First-principles data

compound & space group & system & theory & result \\
\hline
SrIn2Se2S2 & Fddd & - & r2SCAN+rVV10 & ΔH$_f$ -1.26 eV per atom \\
scheelite-type PbWO4 & I41/a & - & DFT-r2SCAN & depth of the hole polaron level 1.01 eV; self-trapping energy of the hole polaron 0.27 eV; O-centered hole polaron level depth 0.00 eV \\
CsHf$_2$As$_3$O$_{12}$ & R$\bar{3}$c & - & r2SCAN+rVV10 & atomic volume 16.0 Å3/atom \\
Co2Al5 & P63/mmc & interstitial B & DFT-r2SCAN & interstitial boron binding energy -1.67 eV; ΔV on adding one B atom 13.4 Å3; change in total magnetic moment of the cell on adding one B atom 0.00 μ_B \\